Simulation summary

Compound, Space group, Case, Method, Mean nearest-neighbour distance [Å], Distance from silicon to the closest atom in its first coordination shell [Å], d_max from Si to its first coordination shell [Å]
CSi₅, #21, "under biaxial strain of +4.5% in the (010) plane, other dimensions fixed", r2SCAN, 2.169, 2.064, 2.404